When KNaO6TaW [#166] is calculated with DFT-r2SCAN, the phonon-limited resistivity at 300 K along the best direction in r2SCAN is 19.02 μΩ cm, the ratio of the highest to the lowest resistivity by direction in r2SCAN is 2.59, the phonon-limited resistivity at 77 K by Ziman's formula in r2SCAN is 1.66 μΩ cm, the rise of the phonon-limited resistivity with temperature at 300 K in r2SCAN is 0.487 % per K, the Drude lifetime of the electrons at 300 K in r2SCAN is 19.3 fs and the plasma energy in r2SCAN is 3.26 eV.